Calculated properties

When a single Y adatom on monolayer WS2 is calculated with r2SCAN+rVV10, the d(ad–S), shortest, most stable site is 2.66 angstrom, the z_ad − z_top(clean) at the lowest-energy site is 1.94 angstrom, the Bader charge at the most stable site is 1.09 e and the magnitude of the adatom's Hirshfeld magnetic moment (spin only) at the lowest-energy site is 1.46 μ_B.
When a Cl atom (bonded to Sn; one of 2 alike) of intact adsorbed SnCl4 on clean (0001) face of Al2O3 in the alpha phase (surface concentration Γ = 0.73 nm⁻²) is calculated with HSE06 ΔSCF on r2SCAN+rVV10 geometries (remark: its lab check passed, but had no case like this; partly dissociated, with a bond stretched by over 18%; at best metastable, as a reacted form is lower), the binding energy E_b of the chlorine 2p3/2 level with respect to the vacuum level of the surface without adsorbates (calibrated to one measured line) is 203.09 eV.
When an In atom (bonded to 5 O; to 6 O without the defect; 2.18 Å from the defect) at an O vacancy (charge 0; the missing O was bonded to 4 In; nearest metals In at 1.8 Å, In at 1.9 Å, In at 2.2 Å, In at 2.9 Å and In at 3.5 Å) in a-In2O3 is calculated with HSE06 on r2SCAN geometries (remark: such values missed their lab check, which had only other elements; a learned potential made the glass; it may ionize in a larger cell), the ¹¹⁵In nuclear quadrupole coupling constant (C_Q) is -210 MHz.
We ran transition-state theory on r2SCAN+rVV10 on the reaction H2(g) + CH3* → H* + CH4(g) (exchange with a surface group; the molecule's H atom bonds to the surface group's C atom, and the rest of the molecule stays on the surface) at a surface Al atom on otherwise clean AlAs(110) (a neighbouring As bears H, 1.36 nm² cell) (remark: not checked against measurements) and found that its log10 r (r in s⁻¹ per free site), from the gas phase at 1 Torr and 400 °C is -4.4, its log10 r (r in s⁻¹ per free site), from the gas phase at 1 Torr and 550 °C is -3.0 and its log10 r (r in s⁻¹ per free site), from the gas phase at 1 Torr and 700 °C is -2.0.
When WBr5* + B* -> WBr4* + BBr* on W (110) is calculated with r2SCAN+rVV10//rev-vdW-DF2 (remark: the same calculation in rev-vdW-DF2 missed its lab check; close to its periodic image, so may depend on the cell's size; the path's real top is probably higher; only an estimate, as no saddle converged; further bonds break past the saddle), the E_a relative to separately adsorbed reactants is 0.53 eV.
We ran r2SCAN on HSE06 geometries on the N_O-N_O associate in baddeleyite (ZrO2) (charge +2, spin 1, on the O site with 3 Zr at a mean 2.09 Å and the O site with 3 Zr at a mean 2.09 Å, about C1 symmetry, nucleus: Zr with 5 O at 2.03 to 2.17 Å and 2 N at 2.23 to 2.38 Å, 2.23 Å from the atom with the most spin) (remark: the ground state is unsure; the isotropic part is numerically unsure by about 3 MHz; the isotropic part lacks core polarization; in a test radical the isotropic part was over 25% off the all-electron value) and found that its ⁹¹Zr Fermi contact term A_iso is 12.0 MHz.
When the reaction SiCl4* → SiCl3* + Cl* on Si-terminated TaSi2(10-12) precovered with 17.7 Ta per nm² (1.53 nm² cell) is calculated with RPBE//rev-vdW-DF2 (remark: the surface itself rearranges; an adsorbed state may be short-lived; it may split as it lands; the layer has a lower arrangement that the search missed; the path may rise further; only an estimate, as no saddle converged; further bonds break past the saddle; the reactant is unbound in this method, so this means little), the activation energy (E_a) relative to the adsorbed reactant state is 0.09 eV.
We ran RPBE//rev-vdW-DF2 on SiH(CH3)3* on Ir(111) bearing 2.5 pre-adsorbed N,N′-dimethylacetamidinate (Me-amd) ligands per nm² (1.61 nm² cell, Me-amd: N,N'-dimethylacetamidinate) (remark: the same calculation in rev-vdW-DF2 missed its lab check on clean surfaces) and found that its adsorption energy E_ads (negative = bound) is 0.53 eV.